1. RbLiO (Cmce): HSE calculated E_gap 3.72 eV
2. orthorhombic Sr₂La₂Sc₂O₇S (Cmmm): DD-r2SCANH with spin-orbit coupling calculated E_gap 5.23 eV
3. tetragonal CuMg₂AlTe₄ (I4̄2m): HSE calculated E_gap 2.54 eV
4. orthorhombic CuAsS₂ (Pnma): r2SCAN+rVV10 calculated E_gap 0.49 eV
5. rhombohedral MgAl₂GeO₆ (R3): HSE calculated E_gap 6.41 eV
6. Bi4Ti3O12 (Pc): G0W0 with spin-orbit coupling calculated E_gap 3.89 eV [experimental value: Bi4Ti3O12 (phase not stated): band gap 3.1 eV]
7. chalcopyrite BeCN₂: GW (G₀W₀@r2SCAN) calculated E_gap 5.86 eV
8. tetragonal Cu₂Cd₂O₅ (P4₂/m): HSE calculated E_gap 0.00 eV
9. cubic ScCo₃C (Pm3̄m): r²SCAN calculated E_gap 0.00 eV
10. triclinic GdZr₇O₁₅F (P1): PBE0 calculated E_gap 6.12 eV
11. tetragonal Li₆MgTe₄ (P4₂/nmc): HSE calculated E_gap 3.34 eV
12. triclinic TlReTcO₈ (P1̄): HSE calculated E_gap 2.92 eV
13. orthorhombic Na₂SbAsO₆ (Imma): HSE calculated E_gap 3.08 eV
14. monoclinic Cs₆Tl₂YTe₄F₂₃ (P2/m): HSE calculated E_gap 3.14 eV
15. monoclinic Ag₂VO₂(PO₄) (C2/m): HSE calculated E_gap 3.46 eV
16. SrCu6HgIn6O14 (R-3): HSE calculated E_gap 1.74 eV
17. tetragonal Bi₂Be₂SiO₇ (P4̄2₁m): r2SCAN+rVV10 calculated E_gap 2.61 eV
18. orthorhombic LiBa₃BiTe₂ (Cmce): HSE calculated E_gap 0.82 eV
19. orthorhombic NaCoTiO₄ (Pmmn): HSE calculated E_gap 3.75 eV
20. Ca3Ga2As2S2 (P63/mmc): HSE calculated E_gap 1.46 eV
21. monoclinic TiNbO₃(PO₄) (P2₁): r²SCAN calculated E_gap 2.83 eV
22. tetragonal Ag₄AlTe₂I₃ (I4̄m2): HSE calculated E_gap 1.68 eV
23. trigonal Si₃₀BC₂₈N (P3): HSE calculated E_gap 2.80 eV
24. triclinic RuP₄O₁₁ (P1̄): r2SCAN+rVV10 calculated E_gap 2.01 eV